First-principles data

| Crystal | Symmetry | Case | Functional | Remark | Total energy with respect to the Cm configuration with 14% unlike-atom pairs [meV per atom] |
|---|---|---|---|---|---|
| lead tin mercury sulfide (Pb$_{2}$Sn$_{2}$HgS$_{5}$) | Cm, monoclinic | Cm chemical order, 38% hetero-pairs | DFT-LDA | doubtful: it includes the strain energy of another functional's geometry | 0.425 |